DFT results

formula, symmetry, system, method, result
CrPO5, -, sheet, hybrid DFT (HSE06), calculated widest gap near the Fermi level 3.778 eV; calculated gap between filled and empty levels 3.778 eV; largest spin moment on one atom 0.931 μB
Ni2Cu2Al3, R3m, "(11-20) surface, 4.0 Å film", PBEsol+DMFT, calculated band gap 0.00 eV
La3IrAu, Cmcm, "neutral H interstitial, 30-atom cell", DFT-LDA, density of states within about 0.4 eV of the Fermi level 0.921 states/eV per atom
Ba2AuSb, Fm-3m, "(110) surface, 5.7 Å film", GW (G₀W₀@PBEsol), calculated smallest direct gap 1.676 eV